optB88-vdW//r2SCAN+rVV10 gives the reaction [C6H5O]* + Ru(tmm)(CO)3 → [C6H5O]Ru(tmm)(CO)2* + CO (Ru(tmm)(CO)3 = tricarbonyl(trimethylenemethane)ruthenium) at a full inhibitor layer of phenol (bound by phenol + OH* → C6H5O* + H2O; 4.1 per nm²), less one molecule per cell, on amorphous SiO2 with 4.1 OH per nm² (1.45 nm² cell) (remark: not checked against measurements; one patch of a glass that a learned potential made; the slab has a lower form) a final-state energy with products adsorbed, relative to reactants at infinite separation of 1.47 eV and an energy of the separated products relative to the separated reactants of 1.69 eV.
transition-state theory on optB88-vdW//r2SCAN+rVV10 gives the reaction BuSH → SBu* + H* (by S-H scission; BuSH = butanethiol) on hydroxylated monoclinic HfO2(-111), with 2.3 terminal OH and 2.3 bridging OH per nm² (1.31 nm² cell, gas at 10 Pa) (remark: r2SCAN+rVV10 missed its lab check on sticking probabilities; the product can fall back, so it assumes a further step that takes 1 s; with estimated vibrations) a log10(r_net / s⁻¹) per site at 150 °C, competing reactions neglected of -1.6, a log10(r_net / s⁻¹) per site at 250 °C, competing reactions neglected of -3.7, a log10(r_net / s⁻¹) per site at 350 °C, competing reactions neglected of -5.4 and a log10(r_net / s⁻¹) per site at 450 °C, competing reactions neglected of -6.6.
optB88-vdW//r2SCAN+rVV10 gives the reaction Hf(NMe2)4 → C8H23HfN4* + H* (by C-H scission; Hf(NMe2)4 = tetrakis(dimethylamido)hafnium) at a full inhibitor layer of pentanenitrile (bound by BuCN → C5H8N* + ½ H2; 2.7 per nm²), less one molecule per cell, on bare tungsten(110) (cell footprint 1.48 nm²) (remark: not checked against measurements; other bonds change too) a final-state energy with products adsorbed, relative to reactants at infinite separation of -1.76 eV.
transition-state theory on r2SCAN+rVV10 predicts that the reaction TiI4 → TiI3* + I* at a full inhibitor layer of aniline (bound by aniline → C6H6N* + ½ H2; 4.5 per nm²) on bare TiN(100) slab (supercell area 1.78 nm², p_gas = 10 Pa) (remark: not checked against measurements; an unconfirmed saddle; the product can fall back, so it assumes a further step that takes 1 s; with estimated vibrations) has a log10(r_net / s⁻¹) per site at 250 °C, competing reactions neglected of -19.2, a log10(r_net / s⁻¹) per site at 400 °C, competing reactions neglected of -18.0 and a log10(r_net / s⁻¹) per site at 550 °C, competing reactions neglected of -17.1.